Simulation summary

compound	symmetry	system	functional	remark	result
Hf4AuSnN2	P-6m2	-	optPBE-vdW	-	electronic DOS in a window of about ±0.2 eV centered on the Fermi energy 0.378 states/eV per atom
Zr2S3	C2/m	(010) surface, 21.4 Å slab	DFT (LDA)	-	electronic DOS in a window of about ±0.2 eV centered on the Fermi energy 0.382 states/eV per atom
ScAlGe	Cmcm	(010) surface, 4.9 Å slab	DFT-HSE06	-	electronic DOS in a window of about ±0.2 eV centered on the Fermi energy 0.212 states/eV per atom
Mg2RhAl3	P63/mmc	(10-10) surface, 13.6 Å film	r2SCAN+SOC	-	electronic DOS in a window of about ±0.2 eV centered on the Fermi energy 0.392 states/eV per atom
TiNbSb	I4mm	-	DFT (LDA)	-	electronic DOS in a window of about ±0.2 eV centered on the Fermi energy 0.646 states/eV per atom; mean Fermi velocity ⟨v_F⟩ 3.542 10⁵ m/s
Ba2CuO4	I4/mmm	(001) surface, 6.4 Å slab	r2SCAN+D3(BJ)-ATM	-	electronic DOS in a window of about ±0.2 eV centered on the Fermi energy 0.657 states/eV per atom
Y2Ni2Ga	Immm	(010) surface, 7.9 Å slab	DFT-r2SCAN	-	electronic DOS in a window of about ±0.2 eV centered on the Fermi energy 0.852 states/eV per atom
Zr3Ta2C5	C2/m	(100) surface, 4.7 Å slab	AM05	-	electronic DOS in a window of about ±0.2 eV centered on the Fermi energy 0.874 states/eV per atom
HfNi7As2	I4/mmm	-	r2SCAN+SOC	-	electronic DOS in a window of about ±0.2 eV centered on the Fermi energy 0.494 states/eV per atom
Zr2Pd2Au	Cmcm	(001) surface, 4.9 Å slab	DFT-r2SCAN	-	electronic DOS in a window of about ±0.2 eV centered on the Fermi energy 0.709 states/eV per atom
PtNiSi	P4/nmm	(001) surface, 12.0 Å slab	DFT (LDA)	-	electronic DOS in a window of about ±0.2 eV centered on the Fermi energy 0.271 states/eV per atom
ordered Mg0.5Zn0.5La	P4/mmm	(110) surface, 10.7 Å slab	DFT-r2SCAN	-	electronic DOS in a window of about ±0.2 eV centered on the Fermi energy 0.862 states/eV per atom
Ca2Au2Cu	Immm	(100) surface, 6.3 Å slab	DFT-PBEsol	doubtful	electronic DOS in a window of about ±0.2 eV centered on the Fermi energy 0.541 states/eV per atom
SrPtGa3	I4mm	(100) surface, 10.9 Å slab	r2SCAN+SOC	doubtful	electronic DOS in a window of about ±0.2 eV centered on the Fermi energy 0.474 states/eV per atom
Pu2Rh2In	P4/mbm	(100) surface, 3.7 Å slab	PBEsol+SOC	-	electronic DOS in a window of about ±0.2 eV centered on the Fermi energy 2.949 states/eV per atom; highest spin moment of any atom 4.713 μB; maximum absolute local orbital moment 2.929 μB
RhPd5	Cmmm	(010) surface, 5.8 Å slab	DFT-r2SCAN	-	electronic DOS in a window of about ±0.2 eV centered on the Fermi energy 2.097 states/eV per atom